r2SCAN+SOC gives Zn8Pb (I4/mmm, No. 139) a N(E) within ~0.2 eV of EF of 0.264 states/eV per atom.
WC predicts that Pt2Ti3Si4 (P3m1) has a N(E) within ~0.2 eV of EF of 0.882 states/eV per atom.